Computed values

Task: estimate the HSE result for a single F-for-O substitution in an amorphous oxide with cation composition In:Ga:Zn = 10:1:1 (remark: a learned potential made the glass; not checked against measurements).
Answer: standard deviation over sites of the reaction energy of filling the O vacancy (from ½F2, charge +2 when empty and +1 when filled, Fermi level at the conduction band minimum) 0.30 eV